Simulation summary

We ran vdW-DF-cx on Pb3Bi2Se6 (space group R-3m) and found that its net magnetization is 0.00 μB per atom.